Calculated properties

| compound | case | theory | remark | induced polarization along the film normal at E = 1 MV/cm (softer bias polarity) [μC/cm2] | out-of-plane Wst at 1 MV/cm (softer field polarity) [J/cm³] |
|---|---|---|---|---|---|
| rutile TiO2 with 2 Ti replaced by Al and 1 oxygen vacancy in a supercell of 8 formula units | lowest-energy arrangement considered, 0% biaxial epitaxial strain, (110) film, space group Cm, ideal rutile axes ordered a ≤ b, single-domain state at 0 K with strain held fixed | GGA-PBEsol | the same calculation in r2SCAN+rVV10 missed its lab check; r2SCAN+rVV10 missed a lab check of how strain shifts anatase's soft mode; undoped rutile TiO2 comes out much too soft | 2.58 | 1.30 |